First-principles data

We ran PBEsol on r2SCAN geometries on Ti migration by the vacancy mechanism in Al (space group Fm-3m) (on Al's site, paired with a vacancy of Al) (remark: not checked against measurements) and found that its migration barrier in all three dimensions is 1.55 eV, its highest saddle-point energy for solute jumps, relative to the most stable solute–vacancy pair is 1.55 eV and its vacancy–solute binding energy, positive for attraction is 0.07 eV.
We ran PBEsol on diffusion of the pair of substitutional S and a vacancy on Al sites along the Σ5 (310)[001] symmetric tilt grain boundary in CsCl-type RhAl (remark: not checked against measurements) and found that its migration barrier along [001] is 1.60 eV, its migration barrier along [13̄0] is 4.41 eV, its minimum migration barrier over directions, relative to the bulk value is -0.52 eV and its migration barrier in the easiest direction minus the bulk's, plus the segregation energy is -2.86 eV.
We ran r²SCAN on diffusion of the pair of substitutional Mg and a vacancy on Ti sites in bulk C54 TiSi2 (remark: not checked against measurements) and found that its diffusion barrier is 4.00 eV.